{"compound": "Si(100)(2×1)-Cl, one Cl atop each dimer atom", "system": "etch step Cl2(g) → Cl (near the surface, with no covalent bond to it) + Cl (on a further Si), with none of the surface's bonds parted (the first reaction of Cl2 near the Si-Ge back bond of (*Ge)SiCl3; once the site has reacted with 2 Cl2; Ge in place of two of the site's Si neighbours), in-plane supercell area: 1.18 nm2", "method": "transition-state theory on RPBE//r2SCAN+rVV10", "remark": "r2SCAN+rVV10 missed its lab check on barriers; a higher saddle may lie on the way; another bond may react more easily; includes the strain of a crowded layer", "log10 of the gas-surface reaction rate per open site in s⁻¹ at 1 Torr and 25 °C, gas phase as the initial state": -32.0, "log10 of the gas-surface reaction rate per open site in s⁻¹ at 1 Torr and 250 °C, gas phase as the initial state": -17.2, "log10 of the gas-surface reaction rate per open site in s⁻¹ at 1 Torr and 600 °C, gas phase as the initial state": -9.2}